First-principles data

Crystal	Space group	System	Method	Result
iron cobalt manganese boride (Fe₄Co₃MnB₄)	Amm2, No. 38	-	r2SCAN meta-GGA	R at 589 nm 53.27 %; index of refraction n for 589 nm light 3.462; 589 nm extinction coefficient 3.118; index of refraction n for 193 nm light 1.608; 193 nm extinction coefficient 1.994
C10H4Br2N4S4	P21/c	-	HSE06+D3(BJ)	computed bandgap 2.0 eV
MoWCoNi₂Si₄	C2, No. 5	-	r2SCAN meta-GGA	volume 14 Å3/atom
C₇H₈N₄Se	P2₁, No. 4	-	rVV10	volume 10 Å3/atom
LaCuOS	P4/nmm, No. 129	-	DFT (PBEsol)	static dielectric constant ε_0 21
GaAl2P3	Cc	-	r2SCAN meta-GGA	computed bandgap 1.9 eV
barium iridium indium oxide (Ba₂IrInO₆)	C2/m, No. 12	-	r2SCAN meta-GGA	magnetic moment per atom 0.2 μB/atom
barium gallium oxide (Ba₂Ga₂O₅)	Ima2, No. 46	in the Ba₂In₂O₅ lattice	r2SCAN meta-GGA	photon energy at which the absorption coefficient reaches 10 μm⁻¹ 3.884 eV; R at 589 nm 13.39 %; index of refraction n for 589 nm light 2.104; 589 nm extinction coefficient 0.285; index of refraction n for 193 nm light 2.001; 193 nm extinction coefficient 0.770